{"formula": "ScNi3F15", "sg": "R32, no. 155", "xc": "the RPA on formation and cohesion (on r²SCAN's orbitals)", "formation energy by the RPA [eV per atom]": -1.86, "cohesive energy by the RPA [eV per atom]": 3.31}
{"formula": "HfGaN2", "sg": "P2/m, no. 10", "xc": "r²SCAN", "formation energy [eV per atom]": -0.9}
{"formula": "GeAs2Se5", "sg": "R-3m, no. 166", "case": "spin polarization neglected", "xc": "r²SCAN+rVV10", "formation energy [eV per atom]": -0.1}
{"formula": "InC", "sg": "P-3m1, no. 164", "xc": "r²SCAN+rVV10", "formation energy [eV per atom]": 0.0}
{"formula": "WRu2O6", "sg": "P21/c, no. 14", "xc": "r²SCAN", "volume [Å³ per atom]": 11}
{"formula": "AuV", "sg": "P4/mmm, no. 123", "xc": "r²SCAN", "formation energy [eV per atom]": -0.1}
{"formula": "MgHgGe", "sg": "Pnma", "case": "(111) surface", "xc": "r²SCAN+rVV10", "work function [eV]": 4.0}
{"formula": "TiGaSn", "sg": "Fddd", "xc": "r²SCAN", "remark": "the magnetic order is undecided", "net magnetic moment [μB per atom]": 0.3}
{"formula": "MoTaSe4", "sg": "Pmmn, no. 59", "xc": "r²SCAN+rVV10", "formation energy [eV per atom]": -0.8}
{"formula": "InNiCu2", "sg": "Cmcm, no. 63", "xc": "r²SCAN", "net magnetic moment [μB per atom]": 0.0}
{"formula": "Cu(SCN)2", "sg": "P-1", "xc": "r²SCAN+rVV10", "formation energy [eV per atom]": 0.2}
{"formula": "AlSc2BiTe5", "sg": "P3m1, no. 156", "xc": "r²SCAN+rVV10", "volume [Å³ per atom]": 31}